DFT results

Within DFT (LDA), HfSrSb2 (space group R-3m) is found to have a density of states within about 0.4 eV of the Fermi level of 0.267 states/eV per atom.
The (001) face of MoIn2O6 (space group P4_2/mnm) (4.8-Å-thick slab) was studied in DFT-PBE, where its mean distance to the nearest neighbour equals 1.978 Å, its distance between the film's outermost nuclei equals 2.928 Å and its shortest distance between two atoms equals 1.932 Å.
Within DFT-PBEsol, Ga2InScO6 (space group P-3m1) is found to have a mean electron mass of 0.30 m_e.
Within DFT-r2SCAN, Ga3In2AlAs6 (space group Cm) is found to have a mean distance from In to its 4 nearest neighbours of 2.592 Å and a mean distance from Al to its 4 nearest neighbours of 2.480 Å.
Within DFT-r2SCAN, the (100) face of MnP-type PtGe (space group Pnma) (5.7-Å-thick slab) is found to have a work function of 5.08 eV.
The (10-11) surface of TiO2 (space group P6222) (7.8 Å film) was studied in DFT-r2SCAN, where its electron affinity equals 4.40 eV. When TiO2 (rutile, P42/mnm) is measured, the electron affinity is 4 eV.
Within PBE+D3(BJ), antimony incorporated on the selenium sublattice (Sb(Se)) (site 3 of 4) in ZrHf3Se8 (space group P2/m) (1 in every 16 substituted) (remark: doubtful) is found to have a net spin moment of the cell of 0.463 μB and a largest spin moment on one atom of 0.086 μB.
Within WC, the (11-20) surface of MgZnO2 (space group P3m1) (4.9 Å film) is found to have an ionization energy of 5.39 eV.